Simulation summary

Crystal  Space group  System  Method  Remark  Result
monoclinic ZrO2  P21/c  C on O's site, on the O site with 4 Zr neighbours at a mean 2.21 Å, net spin 1 μB at charge -1 and 0 μB at charge -2  HSE  one charge is never the lowest (negative U); such barriers missed their lab check, and real ones can be far lower  classical electron-capture energy barrier from the crossing of the configuration-coordinate curves, initial charge -1 0.68 eV; activation barrier for capture of an electron at charge -1, Marcus model 0.66 eV
zincblende SiC  -  Zn_Si center, net spin 1 μB at charge -1 and 0 μB at charge -2  HISS  from an extrapolated curve; such barriers missed their lab check, and real ones can be far lower  classical thermal barrier for hole capture from the 1D configuration-coordinate model, starting charge state -2 1.08 eV
wurtzite GaN  P63mc  S on N's site next to Sn on Ga's site, net spin 0 μB at charge +2 and 1 μB at charge +1, in a metastable form at charge +2  HSE  the pair isn't bound at some charges; such barriers missed their lab check, and real ones can be far lower  classical thermal barrier for hole capture from the 1D configuration-coordinate model, starting charge state +1 1.78 eV
α-quartz SiO₂  P3₂21  P_Si–Mg_Si complex, net spin 1 μB at charge +2 and 0 μB at charge +1  r²SCAN  it has rearranged away from the named sites; the spin is unsure; one charge would lose its carrier to a band; from an extrapolated curve; such barriers missed their lab check, and real ones can be far lower  classical thermal barrier for hole capture from the 1D configuration-coordinate model, starting charge state +1 0.39 eV; Marcus barrier for hole capture in charge state +1 0.40 eV
α-Al₂O₃  R3̄c  Ge_Al center, net spin 1 μB at charge -2 and 0 μB at charge -3  HISS  one charge is never the lowest (negative U); one vibration describes it poorly; such barriers missed their lab check, and real ones can be far lower  classical electron-capture energy barrier from the crossing of the configuration-coordinate curves, initial charge -2 0.14 eV; activation barrier for capture of an electron at charge -2, Marcus model 0.09 eV
2H-MoS2  P63/mmc  Ti on Mo's site, net spin 0 μB at charge 0 and 1 μB at charge -1  r²SCAN  such barriers missed their lab check, and real ones can be far lower  classical thermal barrier for hole capture from the 1D configuration-coordinate model, starting charge state -1 0.27 eV; Marcus barrier for hole capture in charge state -1 0.24 eV
monoclinic HfO₂  P2₁/c  Cuᵢ–La_Hf complex, net spin 1 μB at charge +1 and 0 μB at charge 0  r²SCAN  one vibration describes it poorly; the host also self-traps holes; from an extrapolated curve; such barriers missed their lab check, and real ones can be far lower  classical thermal barrier for hole capture from the 1D configuration-coordinate model, starting charge state 0 0.03 eV
InGaZnO₄  P2/m  Fᵢ–Li_Zn complex, with its cations ordered, net spin 2 μB at charge 0 and 1 μB at charge -1  r²SCAN  the same atoms are lower as another defect; from an extrapolated curve; such barriers missed their lab check, and real ones can be far lower  classical thermal barrier for hole capture from the 1D configuration-coordinate model, starting charge state -1 0.08 eV; Marcus barrier for hole capture in charge state -1 0.07 eV